Formula	Symmetry	Case	Functional	Remark	Result
monoclinic HfO2	-	point defect Ta_i, net spin 1 μB at charge +4 and 0 μB at charge +3	HSE06	the spin is unsure; an unsure charge correction; such barriers missed their lab check, and real ones can be far lower	classical capture barrier from the configuration-coordinate curves (electron capture at charge +4) 1.31 eV; Marcus capture barrier (electron capture at charge +4) 1.10 eV
beta-N4Si3	P63/m, no. 176	point defect H_i, net spin 0 μB at charge +1 and 1 μB at charge 0, in a metastable form at charge +1	r2SCAN	a lower electronic state was found; one charge is never the lowest (negative U); one vibration describes it poorly; from an extrapolated curve; such barriers missed their lab check, and real ones can be far lower	classical capture barrier from the configuration-coordinate curves (electron capture at charge +1) 0.04 eV; Marcus capture barrier (electron capture at charge +1) 0.07 eV; Marcus capture barrier (hole capture at charge 0) 0.01 eV
diamond cubic Si	Fd-3m	C on Si's site next to Zn on Si's site, net spin 2 μB at charge 0 and 1 μB at charge -1	HSE06	the spin is unsure; from an extrapolated curve; such barriers missed their lab check, and real ones can be far lower	classical capture barrier from the configuration-coordinate curves (electron capture at charge 0) 0.51 eV; classical capture barrier from the configuration-coordinate curves (hole capture at charge -1) 0.10 eV
wurtzite GaN	-	point defect Re_Ga, net spin 0 μB at charge +4 and 1 μB at charge +3	r2SCAN	an unsure charge correction; one charge would lose its carrier to a band; from an extrapolated curve; such barriers missed their lab check, and real ones can be far lower	classical capture barrier from the configuration-coordinate curves (electron capture at charge +4) 1.86 eV
4H-CSi	P63mc, no. 186	point defect Ir_Si, on the hexagonal site of Si, net spin 1 μB at charge 0 and 2 μB at charge -1	HISS	from an extrapolated curve; such barriers missed their lab check, and real ones can be far lower	classical capture barrier from the configuration-coordinate curves (electron capture at charge 0) 0.45 eV
α-Al2O3	R-3c, no. 167	point defect P_O, net spin 0 μB at charge +5 and 1 μB at charge +4	HSE06	it has rearranged away from the named sites; an unsure charge correction; such barriers missed their lab check, and real ones can be far lower	classical capture barrier from the configuration-coordinate curves (hole capture at charge +4) 0.13 eV; Marcus capture barrier (hole capture at charge +4) 0.14 eV
beta-Ga2O3	C2/m, no. 12	point defect W_Ga, on the Ga site with 6 O neighbours at a mean 2.00 Å, net spin 2 μB at charge +1 and 3 μB at charge 0	DD-r2SCAN	the carrier changes its orbital on the way; such barriers missed their lab check, and real ones can be far lower	classical capture barrier from the configuration-coordinate curves (electron capture at charge +1) 0.00 eV; Marcus capture barrier (electron capture at charge +1) 0.00 eV
α-quartz O2Si	P3221, no. 154	point defect K_i, net spin 1 μB at charge 0 and 0 μB at charge -1, in a metastable form at charge 0	HSE06	one charge is never the lowest (negative U); from an extrapolated curve; such barriers missed their lab check, and real ones can be far lower	classical capture barrier from the configuration-coordinate curves (hole capture at charge -1) 1.63 eV
monoclinic GaInO4Zn	P2/m, no. 10	point defect Mn_Ga, with its cations ordered, net spin 2 μB at charge +2 and 3 μB at charge +1	DD-r2SCAN	such barriers missed their lab check, and real ones can be far lower	classical capture barrier from the configuration-coordinate curves (hole capture at charge +1) 0.10 eV
A-type La2O3	-	point defect Mn_La, net spin 4 μB at charge 0 and 5 μB at charge -1	HSE06	a lower electronic state was found; the carrier changes its orbital on the way; one vibration describes it poorly; the host also self-traps holes; from an extrapolated curve; such barriers missed their lab check, and real ones can be far lower	classical capture barrier from the configuration-coordinate curves (hole capture at charge -1) 0.05 eV
cubic In2O3	-	point defect Cu_In, on the In site with 6 O neighbours at a mean 2.18 Å, net spin 3 μB at charge +1 and 2 μB at charge 0	HISS	the spin is unsure; the carrier changes its orbital on the way; the host also self-traps holes; from an extrapolated curve; such barriers missed their lab check, and real ones can be far lower	classical capture barrier from the configuration-coordinate curves (hole capture at charge 0) 0.02 eV
baddeleyite (O2Zr)	-	point defect Cr_Zr, net spin 3 μB at charge -1 and 4 μB at charge -2	HSE06	one vibration describes it poorly; the host also self-traps holes; from an extrapolated curve; such barriers missed their lab check, and real ones can be far lower	classical capture barrier from the configuration-coordinate curves (hole capture at charge -2) 2.38 eV